Calculated properties

the cesium fluoride CsF [Fm-3m, cubic] (temperature: 300) was studied in Boltzmann equation in PET-MAD, on a structure that the potential relaxed and DFT didn't, where its average phonon linewidth as a percentage of frequency at 300 K from a BTE calculation with a machine learning potential (MLP) equals 18.81 %.
Within r²SCAN, Mg2SeS [I-42d, tetragonal] is found to have an elastic shear modulus of 19 GPa and a Young's modulus of 52 GPa.
the Sc2SeS (10-10) surface [P-6m2, hexagonal] was studied in r²SCAN, where its surface energy γ equals 0.88 J/m^2.
ThHfZr2TeS11 [Pm] was studied in r2SCAN+rVV10, where its ρ equals 4.92 g/cm^3 and its E_coh per atom equals 5.26 eV atom⁻¹.
PHF4 [Pbcm, orthorhombic] was studied in r2SCAN+rVV10, where its E_form equals -2.28 eV atom⁻¹.
the sodium thallium selenide NaTlSe [P3m1, trigonal] was studied in r2SCAN+rVV10, where its ρ equals 5.87 g/cm^3, its E_hull (compound itself excluded from the hull) equals 77 meV per atom and its E_coh per atom equals 2.82 eV atom⁻¹.
Within r2SCAN+rVV10, the SF4 (010) surface [Fdd2, orthorhombic] is found to have a surface energy γ of 0.08 J/m^2.
calcite-type FeBO3 [R-3c] was studied in r2SCAN+U, where its E_form equals -2.19 eV atom⁻¹.
Within r²SCAN, the erbium indium oxide ErInO3 [Ibca, orthorhombic] is found to have a B_0 of 163 GPa.
Within HSE, wulfenite (PbMoO4) [I41/a] (wavelength: 589) is found to have a n(589 nm, HSE06) of 2.29 and a Δn at 589 nm (HSE06 bands) of 0.093.
Within r²SCAN, MgZn2NF3 [P4/mmm] is found to have a ρ of 4.92 g/cm^3, an E_hull (compound itself excluded from the hull) of 152 meV per atom and an E_coh per atom of 3.80 eV atom⁻¹.
Mg4Sn3GeN8 [Pm, monoclinic] was studied in r2SCAN+rVV10, where its B_0 equals 143 GPa.
the Be2SnGeP4 (102) surface [I-4, tetragonal] was studied in r²SCAN, where its surface energy γ equals 1.08 J/m^2.
AcCd2 [Imma] was studied in linear response in r2SCAN, where its dimensionless e-ph coupling constant equals 0.70.
the lithium magnesium zinc arsenide Li3Mg2ZnAs3 [I-4m2, tetragonal] was studied in a fit to the RPA's screening (on r2SCAN's bands), where its screening parameter equals 1.14 Å⁻¹.
Within r²SCAN, the osmium telluride OsTe2 [Pnma, orthorhombic] is found to have a B_0 of 121 GPa.